First-principles data

We ran transition-state theory on r²SCAN+rVV10 on the reaction Ru(EtCp)2 → C14H17Ru* + H* (by C-H scission; Ru(EtCp)2 = bis(ethylcyclopentadienyl)ruthenium) at a full inhibitor layer of 1,3-dimethylimidazol-2-ylidene (bound by IMe → C5H7N2* + ½ H2; 3.8 per nm²), less one molecule per cell, on bare ruthenium(0001) (1.57 nm² cell, gas at 10 Pa) (remark: not checked against measurements; assumes that the H is carried off; with estimated vibrations) and found that its lg(r_net / s⁻¹) per site, competing pathways excluded, T = 150 °C is 1.4, its lg(r_net / s⁻¹) per site, competing pathways excluded, T = 250 °C is 0.8 and its lg(r_net / s⁻¹) per site, competing pathways excluded, T = 350 °C is 0.5.
When the gas-phase dissociative ionization e⁻ + ReO2F → ReOF⁺ + O + 2 e⁻ is calculated with r²SCAN-D4//ωB97X-D3(BJ) (remark: not checked against measurements), the minimum energy thermochemically required for the reaction at 0 K is 16.17 eV.
We ran RPBE on r²SCAN geometries on the Si primary knock-on atom (PKA) in SiC (silicon carbide) (P63mc) (4H polytype, on one of the polytype's inequivalent sites, bonded to 4 C, 192-atom cell at 0 K, kicked about 3° off [10-10], 17° from pointing at a bonded neighbour, on a line that passes 0.5 Å from the C atom 1.8 Å ahead, one trajectory after a recoil of 24.8 eV) (remark: not checked against measurements) and found that its maximum potential energy along the trajectory relative to the perfect crystal is 20.27 eV.
We ran r²SCAN on r²SCAN+rVV10 geometries on a substrate-free Hf0.5Zr0.5O2 film 6 cation layers thick, cut parallel to the (101) plane of the tetragonal P42/nmc crystal (indexed on a 3.6 × 3.6 × 5.2 Å cell, Hf and Zr in alternate planes, bare, doped with 1 Si for Hf per 45 Å² cell, dopants in the outermost cation layer) (remark: the same calculation in r2SCAN+rVV10 missed its lab check; the doped film is only metastable) and found that its silicon segregation energy ΔE_seg (zero at the film center, negative = more stable) is -0.095 eV per Si.
We ran harmonic transition-state theory on r²SCAN+rVV10//rev-vdW-DF2 on the reaction ZnCl* → Zn* + Cl* on Co(0001) (remark: the same calculation in rev-vdW-DF2 missed its lab check on barriers; no saddle was found on the path) and found that its log10 of the forward rate constant in s⁻¹ at 200 °C is 10.5, its log10 of the forward rate constant in s⁻¹ at 300 °C is 10.9, its log10 of the forward rate constant in s⁻¹ at 400 °C is 11.3 and its log10(k_rev/s⁻¹) at 300 °C, per site at unit coverages is 8.9.
We ran PBEsol ΔSCF on r²SCAN+rVV10 geometries on a Si atom (in C3H9Si; bonded to 3 C, and to O of the surface) of reacted SiMe3(NHSiMe3) (split into C3H9Si (on O) and C3H10NSi (on Hf)) on bare monoclinic HfO2(-111) (coverage 0.76 per nm²) (remark: its lab check passed, but had no case like this; other products may be lower) and found that its silicon 2p3/2 ionisation energy referred to the adsorbate-free surface's vacuum level after calibration against a single measured line is 106.10 eV.
We ran r²SCAN+rVV10 on the reaction P(SiH3)3(g) + Cl* → P(SiH3)2* + SiH3Cl(g) (exchange with a surface group; the two bonds swap partners) at a surface Ge atom on chlorine-terminated Ge(110) surface (1.36 nm² cell) (remark: not checked against measurements; includes a rearrangement after desorption; includes the strain of a crowded layer) and found that its overall activation energy, largest rise from any state to a later one, with desorption included is 2.35 eV.
When one H2 molecule in amorphous SiO2 of ordinary density, built by bond switching (at one cell's bottleneck, in a ring of 7 Si and 7 O atoms, centred 2.39 Å from the nearest atom of the undisturbed glass, closest contact H to O 2.39 Å) is calculated with rev-vdW-DF2 on r²SCAN+rVV10 geometries (remark: the same calculation in r2SCAN+rVV10 missed its lab check on average over such films; the glass is a bond-switching model), the energy barrier for permeation from the gas phase to the highest saddle point on the most favourable path through the glass is 0.20 eV and the activation energy for diffusion, from the most stable site to the top of the easiest path through the glass is 0.35 eV.